Within r2SCAN, Ag₂PdRuF₈ (P1̄) is found to have a one-dimensional rms displacement of Ag atoms at 0 K of 0.050 angstrom, a one-dimensional rms displacement of Pd atoms at 0 K of 0.043 angstrom, a one-dimensional rms displacement of Ru atoms at 0 K of 0.038 angstrom and a one-dimensional rms displacement of F atoms at 0 K of 0.073 angstrom.
SrAl₂TiO₆ (C2/c) was studied in r2SCAN (remark: has imaginary modes; without LO-TO splitting), where its maximum zone-center phonon frequency (no LO-TO splitting) equals 866 cm⁻¹.
Within r2SCAN, Na2PdP2O7 (C2/c) (at 600 K) is found to have a lattice thermal conductivity of 1.2 W m-1 K-1, a lattice thermal conductivity without isotope scattering of 1.2 W m-1 K-1, a κ_L at 100 nm grain size of 1.2 W m-1 K-1, a lattice thermal diffusivity (D_lat) of 0.44 mm²/s, a C_V/V of 2.80 MJ/(m³ K) and a heat-capacity-weighted phonon–phonon linewidth in per cent of frequency of 6.8.
Cu₂HfSeS₂ (C2/m) was studied in r²SCAN + SOC (remark: The undoped crystal's own electrons and holes change the coefficient by 10 μV/K or more up to 10¹⁹ per cm³ at 900 K, and the second set's often at heavier doping and lower temperature too. Those values hang on the gap, and on giving electrons and holes the same relaxation time. r2SCAN usually makes a gap too narrow. HSE06 gives these bands a gap of 1.48 eV), where its undoped Seebeck coefficient at 600 K equals -179 μV K⁻¹ and its undoped Seebeck coefficient at 900 K equals -181 μV K⁻¹.